Computed values

Crystal & Case & Method & Remark & Rice-Wang change in the work of separation per antisite atom (negative if embrittling) (antisite atom at its most stable site on either fracture surface) [eV] \\
\hline
Si substitution for Ni at the (101) TB in MnP-type NiSi & antisite atoms at a planar density of 1 per 1.01 nm² & DFT (PBEsol) & not checked against measurements; the fracture surfaces are metastable & -0.80 \\